Fe₂Pt₃Co₃ (P4mm) by MACE-MPA-0 (machine-learned potential) → bulk modulus B 219 GPa
CoNi3Ge2Si2 (Pmm2), -1.2% uniaxial strain along [010] by r2SCAN → distance from Ni to its farthest first-shell neighbor 2.711 Å, mean transverse normal strain 0.658 %